{"compound": "CdZn2S3", "space_group": "P3m1", "method": "LDA", "isotropic shear modulus μ (Hill approximation) [GPa]": 28.44, "VRH Young's modulus [GPa]": 75.94, "C11 [GPa]": 118.2, "C12 [GPa]": 54.34, "C13 [GPa]": 51.27}
{"compound": "NbAg", "space_group": "Cmmm", "method": "MACE-MPA-0 (machine-learned potential)", "remark": "doubtful: it relaxed to a cell whose proportions differ from the given one's by over 8%", "isotropic shear modulus μ (Hill approximation) [GPa]": 36.80, "VRH Young's modulus [GPa]": 101.5}
{"compound": "TaNbBi2", "space_group": "Imm2", "method": "PET-MAD-S 1.6 (machine-learned potential)", "isotropic shear modulus μ (Hill approximation) [GPa]": 64.62, "VRH Young's modulus [GPa]": 164.8, "Poisson's ratio from the Hill-averaged bulk and shear moduli": 0.275, "isotropic aggregate VP [km/s]": 4.078, "polycrystalline transverse sound velocity [km/s]": 2.272, "Debye temperature ΘD from the average sound velocity [K]": 265.1}
{"compound": "In5NP2As2", "space_group": "R3m", "method": "PET-MAD-S 1.6 (machine-learned potential)", "isotropic shear modulus μ (Hill approximation) [GPa]": 29.17, "VRH Young's modulus [GPa]": 76.48, "C11 [GPa]": 108.0, "C12 [GPa]": 48.23, "C13 [GPa]": 39.73, "C33 [GPa]": 136.7}
{"compound": "Y2Sc3InSb6", "space_group": "Cm", "method": "PET-OMat-S (machine-learned potential)", "isotropic shear modulus μ (Hill approximation) [GPa]": 22.90, "VRH Young's modulus [GPa]": 60.46}
{"compound": "YHF2", "space_group": "P4/mmm", "method": "PBE", "isotropic shear modulus μ (Hill approximation) [GPa]": 24.98, "VRH Young's modulus [GPa]": 65.29, "C11 [GPa]": 199.8, "C12 [GPa]": 12.20, "C13 [GPa]": 6.56}
{"compound": "In3P2As", "space_group": "I-4m2", "method": "MACE-MPA-0 (machine-learned potential)", "isotropic shear modulus μ (Hill approximation) [GPa]": 26.14, "VRH Young's modulus [GPa]": 69.02, "C11 [GPa]": 105.0, "C12 [GPa]": 33.55, "C13 [GPa]": 52.77, "C33 [GPa]": 86.84}
{"compound": "Ga4P2AsSb", "space_group": "P-42m", "method": "GFN1-xTB (tight binding)", "isotropic shear modulus μ (Hill approximation) [GPa]": 29.71, "VRH Young's modulus [GPa]": 77.09, "C11 [GPa]": 91.95, "C12 [GPa]": 50.45, "C13 [GPa]": 48.60, "C33 [GPa]": 91.42}
{"compound": "Si-XII", "method": "PBE", "isotropic shear modulus μ (Hill approximation) [GPa]": 61.94, "VRH Young's modulus [GPa]": 147.7, "C11 [GPa]": 176.6, "C12 [GPa]": 39.27, "C13 [GPa]": 39.30, "C33 [GPa]": 136.5, "measured": "Si (Fd-3m): shear modulus 65.97 GPa (298 K, quasi-isotropic); Si (diamond, Fd-3m): Young's modulus 169 GPa (298 K, in the (111) plane)"}
{"compound": "HgZnSTe", "space_group": "R3m", "method": "Stillinger-Weber (force field)", "isotropic shear modulus μ (Hill approximation) [GPa]": 23.38, "VRH Young's modulus [GPa]": 63.05, "C11 [GPa]": 106.3, "C12 [GPa]": 56.68, "C13 [GPa]": 48.86, "C33 [GPa]": 102.2}
{"compound": "ZrW2VSi4", "space_group": "Pm", "method": "SevenNet-l3i5 (machine-learned potential)", "isotropic shear modulus μ (Hill approximation) [GPa]": 57.35, "VRH Young's modulus [GPa]": 156.6}
{"compound": "rock-salt BaSe", "space_group": "Fm-3m", "method": "rSCAN", "isotropic shear modulus μ (Hill approximation) [GPa]": 23.17, "VRH Young's modulus [GPa]": 57.92, "C11 [GPa]": 88.53, "C12 [GPa]": 13.58, "C44 [GPa]": 16.62}
{"compound": "W2Se3Te", "space_group": "P2_1/m", "method": "PET-OMat-S+D3(BJ) (machine-learned potential)", "isotropic shear modulus μ (Hill approximation) [GPa]": 33.17, "VRH Young's modulus [GPa]": 82.01, "configurational energy (Pmn21 ordering taken as zero) [meV atom⁻¹]": 1.268, "Poisson's ratio from the Hill-averaged bulk and shear moduli": 0.236}
{"compound": "BaSc2Zr", "space_group": "P-6m2", "method": "PET-OMat-S (machine-learned potential)", "isotropic shear modulus μ (Hill approximation) [GPa]": 11.39, "VRH Young's modulus [GPa]": 30.99, "C11 [GPa]": 68.73, "C12 [GPa]": 33.81, "C13 [GPa]": 17.33, "C33 [GPa]": 61.75}
{"compound": "V4HCl", "space_group": "P-1", "method": "PET-OMat-S (machine-learned potential)", "isotropic shear modulus μ (Hill approximation) [GPa]": 52.51, "VRH Young's modulus [GPa]": 136.2}
{"compound": "In2PAs", "space_group": "P-4m2", "method": "PBEsol", "isotropic shear modulus μ (Hill approximation) [GPa]": 29.35, "VRH Young's modulus [GPa]": 75.87, "C11 [GPa]": 106.7, "C12 [GPa]": 28.51, "C13 [GPa]": 47.96, "C33 [GPa]": 86.11}
{"compound": "Cd5ZnS2Se4", "space_group": "P3m1", "method": "PET-OMat-S (machine-learned potential)", "isotropic shear modulus μ (Hill approximation) [GPa]": 17.33, "VRH Young's modulus [GPa]": 46.47, "C11 [GPa]": 71.31, "C12 [GPa]": 39.00, "C13 [GPa]": 32.95, "C33 [GPa]": 85.14}
{"compound": "Si3C2Ge", "space_group": "P3m1", "method": "PET-MAD-S 1.6 (machine-learned potential)", "isotropic shear modulus μ (Hill approximation) [GPa]": 80.57, "VRH Young's modulus [GPa]": 204.6, "C11 [GPa]": 238.8, "C12 [GPa]": 60.58, "C13 [GPa]": 113.2, "C33 [GPa]": 313.4}
{"compound": "HGaO2", "space_group": "Pmn2_1", "system": "lattice fixed to that of HAlO2", "method": "PBE", "isotropic shear modulus μ (Hill approximation) [GPa]": 122.3, "VRH Young's modulus [GPa]": 314.2, "Poisson's ratio from the Hill-averaged bulk and shear moduli": 0.284, "isotropic aggregate VP [km/s]": 8.329, "polycrystalline transverse sound velocity [km/s]": 4.572}
{"compound": "Ni4P3S5", "space_group": "R3", "method": "MACE-MPA-0 (machine-learned potential)", "isotropic shear modulus μ (Hill approximation) [GPa]": 60.01, "VRH Young's modulus [GPa]": 151.1, "C11 [GPa]": 176.8, "C12 [GPa]": 62.15, "C13 [GPa]": 70.54, "C33 [GPa]": 180.8}
{"compound": "Sr2NbHfO6", "space_group": "P4/mmm", "method": "MACE-MPA-0 (machine-learned potential)", "isotropic shear modulus μ (Hill approximation) [GPa]": 82.76, "VRH Young's modulus [GPa]": 212.2, "Poisson's ratio from the Hill-averaged bulk and shear moduli": 0.282, "isotropic aggregate VP [km/s]": 6.490, "polycrystalline transverse sound velocity [km/s]": 3.577, "Debye temperature ΘD from the average sound velocity [K]": 493.2}
{"compound": "CoRu3Si8", "space_group": "Pmmm", "method": "MACE-MPA-0 (machine-learned potential)", "remark": "doubtful: it relaxed to a cell whose proportions differ from the given one's by over 8%", "isotropic shear modulus μ (Hill approximation) [GPa]": 55.60, "VRH Young's modulus [GPa]": 150.8, "Poisson's ratio from the Hill-averaged bulk and shear moduli": 0.356, "isotropic aggregate VP [km/s]": 6.640, "polycrystalline transverse sound velocity [km/s]": 3.139, "Debye temperature ΘD from the average sound velocity [K]": 432.3}
{"compound": "TiWCN", "space_group": "R3m", "method": "PET-OMAD-S (machine-learned potential)", "isotropic shear modulus μ (Hill approximation) [GPa]": 167.6, "VRH Young's modulus [GPa]": 422.1, "C11 [GPa]": 495.1, "C12 [GPa]": 171.8, "C13 [GPa]": 202.5, "C33 [GPa]": 481.2}
{"compound": "TaNbP2", "space_group": "C2/m", "method": "MACE-MPA-0 (machine-learned potential)", "isotropic shear modulus μ (Hill approximation) [GPa]": 63.84, "VRH Young's modulus [GPa]": 167.3, "Poisson's ratio from the Hill-averaged bulk and shear moduli": 0.311, "isotropic aggregate VP [km/s]": 5.210, "polycrystalline transverse sound velocity [km/s]": 2.731, "Debye temperature ΘD from the average sound velocity [K]": 358.8}